Computed values

Calculations on Ga8P5As2Sb in R3m, no. 160 with PET-OMat-S (machine-learned potential) yield a Hill shear modulus of 40.68 GPa, a Young's modulus (Voigt–Reuss–Hill average) of 100.7 GPa, a C11 of 121.5 GPa, a C12 of 37.07 GPa, a C13 of 30.67 GPa and a C33 of 137.7 GPa.